Calculated properties

wurtzite AlN (P6₃mc, hexagonal), sulfur–zinc defect pair (S(N)–Zn(Al)), charge +1, spin 1/2, about Cs symmetry, nucleus: Al with 4 N at 1.87 to 1.91 Å, 1.91 Å from the atom with the most spin, mean of 2 alike
functional: PBEsol on HSE06 geometries
remark: the isotropic part lacks core polarization
isotropic ²⁷Al hyperfine coupling a: -14.5 MHz
axial ²⁷Al hyperfine coupling b (A∥ = a + 2b): 0.58 MHz